HfFeGe [P6_3/mmc, hexagonal] by RPA@PBEsol (remark: doubtful: it includes the strain energy of another functional's geometry) → formation enthalpy -0.38 eV/atom
Ag2MgSiO4 [I-4, tetragonal], under 4 GPa pressure by DD-RSH-CAM → computed Eg (direct) 4.297 eV
Pd3Co3Ni [I4mm, tetragonal] by MACE-MPA-0 (machine-learned potential) (remark: without LO-TO splitting) → maximum zone-center phonon frequency (no LO-TO splitting) 227 cm⁻¹
MnNi2Co3 [C2/m, monoclinic] by MACE-MPA-0 (machine-learned potential) (remark: without LO-TO splitting) → maximum zone-center phonon frequency (no LO-TO splitting) 221 cm⁻¹
La3NbO7 [Pnma, orthorhombic], +2.4% isotropic strain within the (100) plane by HISS → computed energy band gap 5.23 eV [expt.: unstrained La3NbO7 (phase not stated): band gap = 3.9 eV (powder)]
MgAgAs-type LuNiSb by PBEsol → bulk elastic modulus 109 GPa
Ta4Nb7 [P-1], -1.5% biaxial strain in the (001) plane by BEEF-vdW → electronic density of states near the Fermi level (within about 0.4 eV) 1.412 states/eV per atom
Sn2As2Se5 [P-3m1, trigonal], +3% shear, axes [1-100] and [0001] by HSE06+D3 → nearest-neighbor distance averaged over all atoms 2.723 Å, minimum distance from Sn to its nearest neighbors 2.899 Å, maximum distance from Sn to its first-shell neighbors 2.959 Å
CaPtO3 [Cmcm, orthorhombic], +1.5% shear, axes [100] and [010] by r²SCAN (remark: doubtful) → reciprocal of the direction-averaged inverse hole effective mass 1.999 m_e
C5H5Cl3Ti [P2_1/m, monoclinic], under 1.5 GPa pressure by HSE06+D3 → computed Eg (direct) 3.823 eV, reciprocal of the direction-averaged inverse hole effective mass 3.949 m_e
ZrRuCoMg [F-43m, cubic] by r²SCAN → cell volume per atom 15.3 Å³/atom
Cd6S2SeTe3 [P3m1] by PBEsol → cell volume per atom 29.9 Å³/atom
BeAg2SiS4 [P1] by PBEsol → cell volume per atom 18.6 Å³/atom
Hf2Ti2In [Pmmm, orthorhombic], -1% isotropic strain within the (001) plane by r²SCAN → lattice parameter a 3.175 Å, b 4.017 Å, lattice constant c 15.62 Å, ρ 9.460 g/cm^3, nearest-neighbor distance averaged over all atoms 2.966 Å, minimum distance from Hf to its nearest neighbors 2.914 Å
In6Al2O [Fm-3m, cubic] by PBEsol → formation enthalpy -0.04 eV/atom
monoclinic HfO2 [P21/c], +4.5% shear strain between [010] and [001] by rSCAN (remark: doubtful) → reciprocal of the direction-averaged inverse hole effective mass 2.556 m_e
Sn2SiGeO8 [I-4m2, tetragonal] by PBEsol → θD from the mean sound velocity 559.1 K
Zr3Si2GeN8 [Cm], at 10 GPa by GW (G₀W₀@PBEsol) → computed energy band gap 1.24 eV
TaMoCo3Cu [R3m, rhombohedral] by MACE-MPA-0 (machine-learned potential) → formation enthalpy 0.01 eV/atom
Ba2TiOS3 [Immm] by r²SCAN → ρ 4.561 g/cm^3, nearest-neighbor distance averaged over all atoms 2.518 Å, lattice parameter a 3.986 Å, b 4.931 Å, lattice constant c 16.11 Å, mean Ti-site bond distance (CN = 2) 1.993 Å
C3F3BrN2S3 [P2_1/m, monoclinic], lattice fixed to that of C3H3BrN2S3 by HSE06+D3(BJ) → electron effective mass 2.69 m_e
Cs2YBiS4 [P2/m, monoclinic] by r²SCAN → ρ 4.790 g/cm^3, nearest-neighbor distance averaged over all atoms 2.969 Å, lattice parameter a 7.201 Å, b 4.133 Å, lattice constant c 8.400 Å, lattice parameter β (conventional cell) 106.4 deg
C4H8N10O8 [P-1, triclinic], -1.5% isotropic strain within the (001) plane by rVV10 (remark: doubtful) → reciprocal of the direction-averaged inverse hole effective mass 5.193 m_e
CS2 [Cmce], at 2 GPa by DD-r2SCANH → computed energy band gap 4.46 eV
FeRhPtNi [Pmmm, orthorhombic] by AM05 → total magnetic moment per atom 1.19 μB per atom
La2Au3Al4Ge [P-4m2, tetragonal], under uniaxial strain of -1% in the [100] direction by PET-OMat-S (machine-learned potential) → cell volume per atom 20.9 Å³/atom
CaRh5 [P6/mmm, hexagonal] by LDA (remark: doubtful: it includes the strain energy of another functional's geometry) → formation enthalpy -0.02 eV/atom
Ni2CrTaO6 [R3, rhombohedral] by OFR2 → total magnetic moment per atom 0.30 μB per atom
FePd2Rh [I-4m2] by PBEsol → lowest zone-centre optic mode frequency (negative when imaginary) 137.7 cm⁻¹
SnZrSe2Te2 [Cm], -2.4% biaxial strain in the (100) plane by r2SCAN+D3(BJ) → cell volume per atom 28.6 Å³/atom
Sn2SeSO10 [C2, monoclinic], under 3 GPa pressure by HSE06 → cell volume per atom 13.3 Å³/atom
Mg3ZnHg2S4Se2 [P1] by HSE06 → computed energy band gap 2.50 eV